Simulation summary

| Formula | Symmetry | Functional | Remark | Formation energy per atom [eV per atom] | experiment |
|---|---|---|---|---|---|
| Au5GaP | P4/mmm | r2SCAN | - | 0.10 | - |
| YCrPt6 | P4/mmm | PET-OMat-S (machine-learned potential) | - | -0.59 | - |
| Sr5Ga5Si | P-6m2 | PBEsol | - | -0.43 | - |
| Sr2Ni3Sb4 | P-4m2, No. 115 | HSE06 | doubtful: it includes the strain energy of another functional's geometry | -0.61 | - |
| Ni5Si2 | C2/c, No. 15 | r2SCAN | - | -0.44 | Ni5Si2 (P321): formation enthalpy -302 kJ/mol (298 K) |
| Y2Cu3Al | R-3m, No. 166 | r2SCAN | - | -0.31 | - |
| CaYB2S6 | R-3, No. 148 | OFR2 | - | -1.12 | - |
| Ba2Cu2BiSbF2 | P4mm | PBEsol | - | -1.64 | - |
| LiAg2 | Fd-3m, No. 227 | PBEsol | - | -0.07 | - |
| indium selenide bromide | P21/m, No. 11 | PET-OMat-S+D3(BJ) (machine-learned potential) | - | -0.78 | - |
| CuAgB2S4 | I-4, No. 82 | r2SCAN+D3(BJ) | doubtful: it includes the strain energy of another functional's geometry | -0.42 | - |
| UAg2Si2 | I4/mmm, No. 139 | MACE-MPA-0 (machine-learned potential) | - | -0.07 | - |